First-principles data

hexagonal La2O3 (space group P-3m1), C_O center, N↑ − N↓ equivalent to 1 μB at q = +5 and 0 μB at q = +4, higher-lying local minimum at q = +5 by r²SCAN (remark: it has rearranged away from the named sites; one charge is never the lowest (negative U); an unsure charge correction; one charge would lose its carrier to a band) => configuration coordinate displacement ΔQ for the +5/+4 transition 3.23 amu^½ Å, ΔR_max between charge states +5 and +4 0.20 Å
HCl attack on an AlCl2(H2O)-PH2 cluster representing AlP with Al–P bond rupture in aqueous medium, 3 extra explicit H2O, [preassociated etchant] = 1 M, via initial coordination of the entering group to the metal by ωB97M-V/C-PCM//B3LYP-D4 (remark: this method missed its lab check; includes the metal's uptake of water; the metal may hold too few waters) => free energy of the pre-reaction complex with respect to the isolated reactants at 25 °C 1.6 kJ mol⁻¹, relative Gibbs free energy of transition state 1 (H transfer, 25 °C, separated reactants = 0) 16.4 kJ mol⁻¹, first-intermediate Gibbs energy relative to separated reactants, bond unbroken and no new group apart from water on the metal at 25 °C -117.0 kJ mol⁻¹, Gibbs free energy of TS2 (Al–Cl bond formation) relative to the separated reactants at 25 °C -62.8 kJ mol⁻¹, second-intermediate free energy referenced to the free reactants (bond not yet broken, entering group other than water bonded to the metal, 25 °C) -100.7 kJ mol⁻¹, TS3 free energy vs. free reactants (Al-P bond rupture, 25 °C) -95.0 kJ mol⁻¹
fluorinated bixbyite Y2O3(111), with 3.1 bridging F per nm², surface F atom (bonded to 3 Y; 0.3 Å above the adsorbate-free surface's top heavy atom) beside reacted SiMe3Cl (split into C3H9Si (on O) and Cl (on Y)), coverage 0.52 per nm² by r2SCAN+rVV10 (remark: other products may be lower) => minimum F–Y bond length 2.38 Å, length of the longest fluorine–yttrium bond 2.43 Å
reaction [V(H2O)6]³⁺ + C4H4O6²⁻ ⇌ [V(C4H4O6)(H2O)4]⁺ + 2 H2O in aqueous solution, ligand, in any protonation state: L-tartrate by ωB97M-V/C-PCM//B3LYP-D4 with no outer waters (remark: the same calculation in ωB97M-V/SMD missed its lab check) => decadic logarithm of the complexation constant at 25 °C 34.3
c-In2O3, O_i-Mo_In complex, charge +1, C1 symmetry, local vibrational mode: the 6th highest of 6, mostly of atoms other than the defect's O, in a phonon gap by r²SCAN (remark: its lab check passed, but had no case like this) => Δω_harm (¹⁶O → ¹⁸O at the defect O) -1.3 cm⁻¹
grain boundary diffusion of Ta along the Σ5 (310)[001] symmetric tilt grain boundary in fcc Rh by RPBE (remark: the same calculation in r2SCAN missed its lab check) => relative energy of substitutional Ta, referenced to the most stable Ta state there 0.00 eV, energy of the Ta_Rh–v_Rh pair above the most favourable Ta configuration there 1.24 eV, relative energy of the Ta interstitial or interstitialcy, referenced to the most stable Ta state there 0.99 eV
amorphous In-Ga-Zn oxide (In:Ga:Zn = 3:2:1), Ga atom (neighbours O at 1.81, 1.85, 1.98 and 2.30 Å; H at 1.66 Å; nearest metal In at 3.26 Å; 1.66 Å from the defect) at an O vacancy holding one H (charge -1; as H on metal; the missing O was bonded to 2 In, 1 Ga and 1 Zn; nearest metals Zn at 1.8 Å, Ga at 2.0 Å, In at 2.2 Å, In at 2.6 Å and In at 3.3 Å) by LAK ΔSCF on r2SCAN geometries (remark: not checked against measurements; a learned potential made the glass; it may ionize in a larger cell; metals trap two of the electrons, and in HSE06 such forms are almost never as stable as charge +1; includes a lasting rearrangement of the glass; without the cell's charged background, about 0.2 eV higher per unit of positive charge) => Ga 2p chemical shift in binding energy, referenced to the average of all Ga sites in the defect-free film 0.20 eV
amorphous multicomponent oxide with In, Ga and Zn cations in a mole ratio of 2:1:3, In atom (bonded to 6 O at 2.08 to 2.50 Å), melt-quench model no. 6, without defects by HSE06 on r2SCAN geometries (remark: such values missed their lab check, which had only other elements; a learned potential made the glass) => ¹¹⁵In quadrupole coupling C_Q (eQV_zz/h) 171 MHz